SiAsS in P-1; r²SCAN+D3(BJ) (remark: without LO-TO splitting); highest Γ-point phonon frequency: 544 1/cm
monoclinic Au2KCs3AsP in Pm, +2% biaxial strain in (001), no Poisson relaxation; GGA-PBEsol (remark: without LO-TO splitting); highest Γ-point phonon frequency: 290 1/cm
YTiB4 in P6/mmm; GGA-PBEsol (remark: without LO-TO splitting); highest Γ-point phonon frequency: 805 1/cm
hexagonal MoV3N4 in P-6m2; HSE (remark: without LO-TO splitting); highest Γ-point phonon frequency: 706 1/cm
monoclinic CaLi2I4 in C2/m; LC-ωPBE (remark: without LO-TO splitting); highest Γ-point phonon frequency: 320 1/cm
SrGeAs2O8 in C2/m; r²SCAN (remark: without LO-TO splitting); highest Γ-point phonon frequency: 939 1/cm
rhombohedral ZnPt3Y2 in R-3m; GGA-PBEsol (remark: without LO-TO splitting); highest Γ-point phonon frequency: 256 1/cm
tetragonal NbCsNa2O4 in I-42m, -3% biaxial strain in (001), no Poisson relaxation; vdW-DF3-opt2 (remark: without LO-TO splitting); highest Γ-point phonon frequency: 806 1/cm
tetragonal SnSi5 in I-4m2; GGA-PBEsol (remark: without LO-TO splitting); highest Γ-point phonon frequency: 475 1/cm
cubic Fe3Ge in Fm-3m, under uniaxial strain of +1.2% in the [111] direction; GGA-PBEsol (remark: without LO-TO splitting); highest Γ-point phonon frequency: 269 1/cm
V6WPt in I4/mmm; MACE-MPA-0 (machine-learned potential) (remark: without LO-TO splitting); highest Γ-point phonon frequency: 281 1/cm
rhombohedral Pb5SiC2 in R3m; r²SCAN (remark: without LO-TO splitting); highest Γ-point phonon frequency: 490 1/cm
tetragonal Sc2Sr3O7 in I4/mmm; r²SCAN (remark: without LO-TO splitting); highest Γ-point phonon frequency: 585 1/cm
cubic WVNbTi in F-43m; HSE (remark: without LO-TO splitting); highest Γ-point phonon frequency: 228 1/cm
tetragonal HgNa2Se2 in I4/mmm, (001) biaxial strain, ε = -0.8%; r²SCAN (remark: without LO-TO splitting); highest Γ-point phonon frequency: 257 1/cm
cubic ordered Sr0.5Ca0.5Cd in Fm-3m; optPBE-vdW (remark: without LO-TO splitting); highest Γ-point phonon frequency: 142 1/cm
CuAu-ordered In0.5Ga0.5Sb; r²SCAN (remark: without LO-TO splitting); highest Γ-point phonon frequency: 205 1/cm
tetragonal NbNaK2Se4 in I-42m; DFT-LDA (remark: without LO-TO splitting); highest Γ-point phonon frequency: 308 1/cm
hexagonal CoNbGe in P63mc; GGA-PBEsol (remark: without LO-TO splitting); highest Γ-point phonon frequency: 297 1/cm
rhombohedral AgCaSI in R-3m; r²SCAN+D3(BJ) (remark: without LO-TO splitting); highest Γ-point phonon frequency: 290 1/cm
monoclinic arsenic triselenide in C2/m; MACE-MPA-0+D3(BJ) (machine-learned potential) (remark: without LO-TO splitting); highest Γ-point phonon frequency: 241 1/cm
cubic GaMn2Ti in Fm-3m, +2.4% biaxial strain in (001), no Poisson relaxation; MACE-MPA-0 (machine-learned potential) (remark: without LO-TO splitting); highest Γ-point phonon frequency: 228 1/cm
rhombohedral SnZn2SiO6 in R3; GGA-PBEsol (remark: without LO-TO splitting); highest Γ-point phonon frequency: 743 1/cm
tetragonal ordered CdS0.6Te0.4 in I-4m2; r²SCAN (remark: without LO-TO splitting); highest Γ-point phonon frequency: 264 1/cm
cubic MgPt7 in Fm-3m; GGA-PBEsol (remark: without LO-TO splitting); highest Γ-point phonon frequency: 282 1/cm
Ga7NSb6 in R3m; PET-OMat-S (machine-learned potential) (remark: without LO-TO splitting); highest Γ-point phonon frequency: 543 1/cm
monoclinic TlAgRb2I4 in P2/m, in the unit cell of Rb2KTlI4; GGA-PBEsol (remark: without LO-TO splitting); highest Γ-point phonon frequency: 133 1/cm
monoclinic BiCdSbF8 in Cm, in the unit cell of MgBiSbF8; r²SCAN+D3(BJ) (remark: without LO-TO splitting); highest Γ-point phonon frequency: 566 1/cm
trigonal In4P2AsSb in P3m1, (0001) biaxial strain, ε = -3%; PET-OMAD-S (machine-learned potential) (remark: without LO-TO splitting); highest Γ-point phonon frequency: 320 1/cm
rhombohedral GaIn4PAs4 in R3m; PET-MAD-S 1.6 (machine-learned potential) (remark: without LO-TO splitting); highest Γ-point phonon frequency: 341 1/cm
rhombohedral manganese metasilicate in R-3, in the unit cell of MnGeO3; PET-OMat-S (machine-learned potential) (remark: without LO-TO splitting); highest Γ-point phonon frequency: 681 1/cm
tetragonal Ni2NbSi2 in I4/mmm; HSE (remark: without LO-TO splitting); highest Γ-point phonon frequency: 552 1/cm